Simulation summary

Task: estimate the DFT-r2SCAN result for triclinic ordered SrZr₀.₇₅Ti₀.₂₅O₃ in P1̄, No. 2.
Answer: gap slope with pressure 22.0 meV/GPa, calculated gap slope with log volume -3.62 eV and hydrostatic bulk modulus 165 GPa

Task: estimate the DFT-r2SCAN result for triclinic Ag₁₄Sn₂Se₉ (silver tin selenide) in P1̄, No. 2.
Answer: mean Bader basin volume (Ag) 20.3 Å³, mean Bader basin volume (Sn) 25.7 Å³ and mean Bader basin volume (Se) 27.7 Å³

Task: estimate the r2SCAN+rVV10 result for InPO3 in P-421c.
Answer: nearest neighbours (P–O) 1.49 Å and nearest neighbours (In–O) 2.47 Å

Q: What does GW (G0W0@r2SCAN) give for SrNiF6 in R-3m?
A: The calculated least direct gap is 4.95 eV, the quasiparticle weight at valence top is 0.71, the quasiparticle weight at conduction bottom is 0.72, the calculated band gap with spin-orbit coupling is 4.90 eV and the calculated least direct gap with spin-orbit coupling is 4.95 eV.

Q: What does r2SCAN+U give for trigonal Tl₃SrNi₂F₉ (thallium strontium nickel fluoride) in P3̄m1, No. 164?
A: The nearest neighbours (Ni–F) is 1.98 Å, the nearest neighbours (Sr–F) is 2.38 Å and the nearest neighbours (Tl–F) is 2.82 Å.

Task: estimate the r2SCAN+U result for orthorhombic CsCuPdF₅ (cesium copper palladium fluoride) in Imma, No. 74.
Answer: electrons per atom (filled shells, F 2p) 5.7 and band centre from the valence band top (filled shells, F 2p) -4.79 eV

Task: estimate the DFT-r2SCAN result for monoclinic Ti₈C₂N₃ in C2/m, No. 12.
Answer: plasma frequency 2.87 eV, rms Fermi velocity 2.72 ×10⁵ m/s, resistivity times mean free path 17.0 ×10⁻¹⁶ Ω m², lowest plasma frequency 2.35 eV, highest plasma frequency 3.32 eV and resistivity times mean free path along best axis 13.6 ×10⁻¹⁶ Ω m²

Q: What does DFT-r2SCAN give for the 193Ir Mössbauer effect in cubic Ta-Mn-Ir compound TaMn₄Ir in F4̄3m, No. 216?
A: The isomer shift against Ir metal (Ir) is 0.20 mm/s.